Calculated properties

Within r2SCAN+U, ZnMnSnO4 [P4_122] is found to have an electron density of states mass of 0.28 m_e, an effective density of conduction states at 300 K of 3.6e+18 per cm³, a distance to the next conduction band of its spin of 2.48 eV, a hole mass of 45 m_e, a hole density of states mass of 36 m_e and an effective density of valence states at 300 K of 5.5e+21 per cm³.

Within DFT (r2SCAN), Tl2CeNpO6 [Fm-3m] is found to have an electron density of states mass of 38 m_e, an effective density of conduction states at 300 K of 5.9e+21 per cm³, a distance to the next conduction band of its spin of 0.00 eV, a hole mass of 10 m_e, a hole density of states mass of 13 m_e and an effective density of valence states at 300 K of 1.2e+21 per cm³.

Nd4B4O11F2 [C2/c] was studied in DFT (r2SCAN), where its electron density of states mass equals 7.1 m_e, its effective density of conduction states at 300 K equals 4.8e+20 per cm³, its distance to the next conduction band equals 0.01 eV, its hole mass equals 5.3 m_e, its hole density of states mass equals 7.5 m_e and its effective density of valence states at 300 K equals 5.2e+20 per cm³.

Within r2SCAN+rVV10, C12H6CdF2N2O4 [C2/c] is found to have an electron density of states mass of 3.1 m_e, an effective density of conduction states at 300 K of 1.3e+20 per cm³, a distance to the next conduction band of 0.12 eV, a hole mass of 3.6 m_e, a hole density of states mass of 8.3 m_e and an effective density of valence states at 300 K of 6e+20 per cm³.

Sr2MnZrO6 [Fm-3m] was studied in r2SCAN+U, where its electron density of states mass equals 1.6 m_e, its effective density of conduction states at 300 K equals 4.9e+19 per cm³, its distance to the next conduction band of its spin equals 0.10 eV, its hole mass equals 1.9 m_e, its hole density of states mass equals 4.0 m_e and its effective density of valence states at 300 K equals 2e+20 per cm³.

Within DFT (r2SCAN), K2BaPbF8 [P2/m] is found to have an electron density of states mass of 1.6 m_e, an effective density of conduction states at 300 K of 5.1e+19 per cm³, a distance to the next conduction band of 4.48 eV, a hole mass of 6.8 m_e, a hole density of states mass of 15 m_e and an effective density of valence states at 300 K of 1.4e+21 per cm³.

galena (PbS) [Fm-3m] was studied in HSE06 with spin–orbit coupling, where its electron density of states mass equals 0.24 m_e, its effective density of conduction states at 300 K equals 2.9e+18 per cm³, its hole mass equals 0.10 m_e, its hole density of states mass equals 0.23 m_e and its effective density of valence states at 300 K equals 2.8e+18 per cm³. Experimentally, it has a hole mass of 0.1 m_e.

KLiSr2Cl6 [R3] was studied in r2SCAN+rVV10, where its electron density of states mass equals 0.46 m_e, its effective density of conduction states at 300 K equals 7.7e+18 per cm³, its distance to the next conduction band equals 1.29 eV, its hole mass equals 14 m_e, its hole density of states mass equals 13 m_e and its effective density of valence states at 300 K equals 1.1e+21 per cm³.

Fe3(PO4)2(OH)3 [Pbcn] was studied in r2SCAN+U, where its electron density of states mass equals 35 m_e, its effective density of conduction states at 300 K equals 5.2e+21 per cm³, its distance to the next conduction band of its spin equals 0.00 eV, its hole mass equals 12 m_e, its hole density of states mass equals 8.1 m_e and its effective density of valence states at 300 K equals 5.8e+20 per cm³.

YCu2O4 [I4_1/a] was studied in DFT (r2SCAN), where its electron density of states mass equals 1.6 m_e, its effective density of conduction states at 300 K equals 5e+19 per cm³, its distance to the next conduction band of its spin equals 0.49 eV, its hole mass equals 5.3 m_e, its hole density of states mass equals 7.7 m_e and its effective density of valence states at 300 K equals 5.3e+20 per cm³.

silver tetrafluoroborate [Cmcm] was studied in DFT (r2SCAN), where its electron density of states mass equals 0.64 m_e, its effective density of conduction states at 300 K equals 1.3e+19 per cm³, its distance to the next conduction band equals 1.68 eV, its hole mass equals 8.9 m_e, its hole density of states mass equals 22 m_e and its effective density of valence states at 300 K equals 2.6e+21 per cm³.

RbKV2O6 [C2/c] was studied in DFT (r2SCAN), where its electron density of states mass equals 4.7 m_e, its effective density of conduction states at 300 K equals 2.6e+20 per cm³, its distance to the next conduction band equals 0.04 eV, its hole mass equals 17 m_e, its hole density of states mass equals 13 m_e and its effective density of valence states at 300 K equals 1.2e+21 per cm³.

LiAgMnCl4 [Imma] was studied in r2SCAN+U, where its electron density of states mass equals 0.42 m_e, its effective density of conduction states at 300 K equals 6.9e+18 per cm³, its distance to the next conduction band of its spin equals 0.37 eV, its hole mass equals 3.6 m_e, its hole density of states mass equals 3.2 m_e and its effective density of valence states at 300 K equals 1.4e+20 per cm³.

CsCmTe2 [R-3m] was studied in r2SCAN+rVV10, where its electron density of states mass equals 0.88 m_e, its effective density of conduction states at 300 K equals 2.1e+19 per cm³, its distance to the next conduction band of its spin equals 0.24 eV, its hole mass equals 0.66 m_e, its hole density of states mass equals 1.0 m_e and its effective density of valence states at 300 K equals 2.6e+19 per cm³.

Ba2CoUO6 [Fm-3m] was studied in r2SCAN+U, where its electron density of states mass equals 38 m_e, its effective density of conduction states at 300 K equals 5.9e+21 per cm³, its distance to the next conduction band of its spin equals 0.05 eV, its hole mass equals 1.6 m_e, its hole density of states mass equals 2.2 m_e and its effective density of valence states at 300 K equals 8.2e+19 per cm³.

Within r2SCAN+rVV10, K2NaLiTe2 [Ibam] is found to have an electron density of states mass of 0.26 m_e, an effective density of conduction states at 300 K of 3.2e+18 per cm³, a distance to the next conduction band of 0.81 eV, a hole mass of 1.4 m_e, a hole density of states mass of 4.1 m_e and an effective density of valence states at 300 K of 2.1e+20 per cm³.

Within DFT (r2SCAN), CuP4O11 [P-1] is found to have an electron density of states mass of 14 m_e, an effective density of conduction states at 300 K of 1.4e+21 per cm³, a distance to the next conduction band of its spin of 0.00 eV, a distance to the conduction bottom of the other spin of 3.16 eV, a hole density of states mass of 12 m_e and an effective density of valence states at 300 K of 1e+21 per cm³.

Within DFT (r2SCAN), Y2O3 [R-3c] is found to have an electron density of states mass of 0.56 m_e, an effective density of conduction states at 300 K of 1e+19 per cm³, a distance to the next conduction band of 1.20 eV, a hole mass of 3.2 m_e, a hole density of states mass of 13 m_e and an effective density of valence states at 300 K of 1.2e+21 per cm³.

skutterudite iridium triphosphide was studied in DFT (r2SCAN), where its electron density of states mass equals 3.3 m_e, its effective density of conduction states at 300 K equals 1.5e+20 per cm³, its distance to the next conduction band equals 0.22 eV, its hole mass equals 0.16 m_e, its hole density of states mass equals 0.15 m_e and its effective density of valence states at 300 K equals 1.5e+18 per cm³.

MgCrF5 [Immm] was studied in r2SCAN+U, where its electron density of states mass equals 3.1 m_e, its effective density of conduction states at 300 K equals 1.4e+20 per cm³, its distance to the next conduction band of its spin equals 0.28 eV, its hole mass equals 22 m_e, its hole density of states mass equals 15 m_e and its effective density of valence states at 300 K equals 1.5e+21 per cm³.

Within r2SCAN+U, Fe3TiSb2(PO4)6 [P1] is found to have an electron density of states mass of 24 m_e, an effective density of conduction states at 300 K of 2.9e+21 per cm³, a distance to the next conduction band of its spin of 0.01 eV, a distance to the conduction bottom of the other spin of 0.02 eV, a hole density of states mass of 15 m_e and an effective density of valence states at 300 K of 1.4e+21 per cm³.

Within r2SCAN+rVV10, K2PdBr2Cl2 [Cmmm] is found to have an electron density of states mass of 1.2 m_e, an effective density of conduction states at 300 K of 3.5e+19 per cm³, a distance to the next conduction band of 4.22 eV, a hole mass of 3.7 m_e, a hole density of states mass of 6.0 m_e and an effective density of valence states at 300 K of 3.7e+20 per cm³.

Within DFT (r2SCAN), LiPuO2(AsO4) [P-1] is found to have an electron density of states mass of 9.8 m_e, an effective density of conduction states at 300 K of 7.7e+20 per cm³, a distance to the next conduction band of its spin of 0.05 eV, a distance to the conduction bottom of the other spin of 0.33 eV, a hole mass of 7.7 m_e and a hole density of states mass of 8.2 m_e.

Within r2SCAN+rVV10, BaAgSeBr [R-3m] is found to have an electron density of states mass of 0.35 m_e, an effective density of conduction states at 300 K of 5.1e+18 per cm³, a distance to the next conduction band of 0.42 eV, a hole mass of 2.2 m_e, a hole density of states mass of 4.6 m_e and an effective density of valence states at 300 K of 2.5e+20 per cm³.

BiPtSbO6 [P-31c] was studied in DFT (r2SCAN), where its electron density of states mass equals 3.0 m_e, its effective density of conduction states at 300 K equals 1.3e+20 per cm³, its distance to the next conduction band equals 0.43 eV, its hole mass equals 1.7 m_e, its hole density of states mass equals 3.0 m_e and its effective density of valence states at 300 K equals 1.3e+20 per cm³.

C16H14N4O3S [P-1] was studied in r2SCAN+rVV10, where its electron density of states mass equals 6.1 m_e, its effective density of conduction states at 300 K equals 3.8e+20 per cm³, its distance to the next conduction band equals 0.20 eV, its hole mass equals 18 m_e, its hole density of states mass equals 8.9 m_e and its effective density of valence states at 300 K equals 6.6e+20 per cm³.

Within r2SCAN+U, BaMn2O3 [Immm] is found to have an electron density of states mass of 0.45 m_e, an effective density of conduction states at 300 K of 7.6e+18 per cm³, a distance to the next conduction band of its spin of 0.92 eV, a hole mass of 1.6 m_e, a hole density of states mass of 5.0 m_e and an effective density of valence states at 300 K of 2.8e+20 per cm³.

Rb4UBr7 [C2/m] was studied in r2SCAN+U, where its electron density of states mass equals 3.6 m_e, its effective density of conduction states at 300 K equals 1.7e+20 per cm³, its distance to the next conduction band of its spin equals 0.17 eV, its distance to the conduction bottom of the other spin equals 0.34 eV, its hole mass equals 10 m_e and its hole density of states mass equals 6.7 m_e.

Ti4V2O9 [Cc] was studied in r2SCAN+U, where its electron density of states mass equals 13 m_e, its effective density of conduction states at 300 K equals 1.2e+21 per cm³, its distance to the next conduction band of its spin equals 0.00 eV, its distance to the conduction bottom of the other spin equals 0.01 eV, its hole mass equals 8.9 m_e and its hole density of states mass equals 4.7 m_e.

Within r2SCAN+rVV10, CsPO2S [P-1] is found to have an electron density of states mass of 0.49 m_e, an effective density of conduction states at 300 K of 8.7e+18 per cm³, a distance to the next conduction band of 0.61 eV, a hole mass of 6.8 m_e, a hole density of states mass of 6.0 m_e and an effective density of valence states at 300 K of 3.7e+20 per cm³.

Within DFT (r2SCAN), RaPbF6 [R-3] is found to have an electron density of states mass of 0.75 m_e, an effective density of conduction states at 300 K of 1.6e+19 per cm³, a hole mass of 7.7 m_e, a hole density of states mass of 28 m_e, an effective density of valence states at 300 K of 3.7e+21 per cm³ and a distance to the next valence band of 0.00 eV.

Cs2OsS4 [P2_1/m] was studied in r2SCAN+rVV10, where its electron density of states mass equals 5.6 m_e, its effective density of conduction states at 300 K equals 3.3e+20 per cm³, its distance to the next conduction band of its spin equals 0.00 eV, its hole mass equals 13 m_e, its hole density of states mass equals 11 m_e and its effective density of valence states at 300 K equals 8.7e+20 per cm³.